Computed values

Task: estimate the r²SCAN+U with 3.5 eV on Fe result for the (10-2) surface of BFe2O4 warwickite [P21/c, No. 14] (on: anion, u: Fe 3.5).
Answer: adsorption energy of H on an anion -1.57 eV

Task: estimate the a calculation of effective masses (r²SCAN on HSE06's structure, without spin-orbit coupling) result for Ba2WO5 [Pnma].
Answer: density-of-states mass of the electrons 4.62 mₑ, density-of-states mass of the holes 8.90 mₑ, mean hole mass 5.89 mₑ, electrons' least distance to the next band, among the states near their edge 0.00 eV, electron mass in the lightest direction 0.58 mₑ and electron mass in the heaviest direction 24.96 mₑ

Q: What does r2SCAN give for Ag7In2Mg3 [I4/mmm, No. 139]?
A: The magnetic moment is 0.00 μB/atom.

Task: estimate the r2SCAN result for HfPt5Si [P4/mmm, No. 123].
Answer: formation energy -1.03 eV/atom

Task: estimate the r2SCAN result for GaInO3 II.
Answer: formation energy -1.96 eV/atom

Task: estimate the r2SCAN result for CuRbTe3 [P-1, No. 2].
Answer: shear modulus 10 GPa and Young's modulus 25 GPa

Q: What does r²SCAN+rVV10 give for the (120) surface of Ba3MgTl [Pmc21, No. 26]?
A: The surface energy is 0.46 J/m2.

Q: What does r2SCAN give for the (011) surface of Ba2O4V [P21/c, No. 14]?
A: The surface energy is 0.61 J/m2.

Q: What does r2SCAN give for Co2Th2Tl [Cmmm, No. 65]?
A: The magnetic moment is 0.00 μB/atom.

Q: What does r2SCAN give for Sr2Pt2Ga [C2/c]?
A: The magnetic moment is 0.00 μB/atom.

Q: What does the study of adsorption in HSE06 (starting from r²SCAN's structures) give for the (110) surface of Ta4CoBe [I422]?
A: The adsorption energy of O by HSE06 is -2.141 eV.

Task: estimate the r2SCAN result for the (20-21) surface of hcp Co.
Answer: surface energy 2.53 J/m2
Measurements on Co (β (HCP), P63/mmc) find a mean surface energy of 2.1 J/m².